Computed values

MACE-MPA-0 (machine-learned potential) run on tetragonal V4AlSn [I422] finished: lowest optical phonon at the zone centre (negative if imaginary) = -139.3 cm⁻¹
MACE-MPA-0 (machine-learned potential) run on RuPtNi4 [C2/m] finished: lowest optical phonon at the zone centre (negative if imaginary) = 111.6 cm⁻¹
SevenNet-0 (machine-learned potential) run on trigonal CdCu7S5Se3 [P3m1] finished: lowest optical phonon at the zone centre (negative if imaginary) = 18.79 cm⁻¹
r2SCAN run on rhombohedral ordered Mg0.6Hg0.4S0.2Te0.8 [R3m] finished: lowest optical phonon at the zone centre (negative if imaginary) = 16.76 cm⁻¹
PET-OMat-S (machine-learned potential) run on trigonal VRu2HfN4 [P3m1] finished: lowest optical phonon at the zone centre (negative if imaginary) = -113.6 cm⁻¹
MACE-MPA-0+D3(BJ) (machine-learned potential) run on monoclinic C2H6Hg2O6S2 [C2/c], at 6 GPa finished: lowest optical phonon at the zone centre (negative if imaginary) = 31.16 cm⁻¹
PET-OMAD-S (machine-learned potential) run on orthorhombic Cu3Ga2Sn [Amm2] finished: lowest optical phonon at the zone centre (negative if imaginary) = 56.91 cm⁻¹
vdW-DF2 run on tetragonal TaSiC2 [P-4m2], on the lattice of TiSiC2 finished: lowest optical phonon at the zone centre (negative if imaginary) = 199.9 cm⁻¹
EAM (force field) run on MoPd7 [P-6m2] finished: lowest optical phonon at the zone centre (negative if imaginary) = 70.03 cm⁻¹
PET-OMat-S (machine-learned potential) run on hexagonal ScTiRu [P-62m] finished: lowest optical phonon at the zone centre (negative if imaginary) = 102.6 cm⁻¹
PBEsol run on tetragonal Ta3PdAu2 [P4/mmm] finished: lowest optical phonon at the zone centre (negative if imaginary) = 65.94 cm⁻¹
HSE06+D3 run on rhombohedral carbon dioxide (CO2) [R-3c], at 3 GPa finished: lowest optical phonon at the zone centre (negative if imaginary) = 52.44 cm⁻¹
PET-OMAD-S (machine-learned potential) run on ScTaBi [I4/mmm] finished: lowest optical phonon at the zone centre (negative if imaginary) = 70.60 cm⁻¹
PET-MAD-S 1.6 (machine-learned potential) run on Pt3PdIn2 [P4/mmm] finished: lowest optical phonon at the zone centre (negative if imaginary) = 50.28 cm⁻¹
HSE06 run on Np [P4/nmm], +3.6% biaxial strain in the (001) plane finished: lowest optical phonon at the zone centre (negative if imaginary) = -27.36 cm⁻¹
PBEsol run on cubic MgNbCu2 [Fm-3m] finished: lowest optical phonon at the zone centre (negative if imaginary) = 134.1 cm⁻¹
MACE-MPA-0 (machine-learned potential) run on tetragonal CaCuTe2 [P4/mmm] finished: lowest optical phonon at the zone centre (negative if imaginary) = -63.84 cm⁻¹
MACE-MPA-0 (machine-learned potential) run on monoclinic InFe5S8 [C2/m] finished: lowest optical phonon at the zone centre (negative if imaginary) = -83.36 cm⁻¹
PET-OMAD-S (machine-learned potential) run on Sc6AlGaN8 [C2] finished: lowest optical phonon at the zone centre (negative if imaginary) = 135.5 cm⁻¹
PBEsol run on orthorhombic WNi [Pmma] finished: lowest optical phonon at the zone centre (negative if imaginary) = 57.91 cm⁻¹
PET-OMat-S (machine-learned potential) run on rhombohedral Ni3GaVSe8 [R3m] finished: lowest optical phonon at the zone centre (negative if imaginary) = 72.00 cm⁻¹
MACE-MPA-0 (machine-learned potential) run on In2Ga5N7 [R3m] finished: lowest optical phonon at the zone centre (negative if imaginary) = 45.84 cm⁻¹
PET-OMat-S (machine-learned potential) run on orthorhombic ordered Ba3ZnGa0.5In1.5 [Immm] finished: lowest optical phonon at the zone centre (negative if imaginary) = 20.31 cm⁻¹
PBEsol run on LaIrPb2 [Cmcm] finished: lowest optical phonon at the zone centre (negative if imaginary) = -43.89 cm⁻¹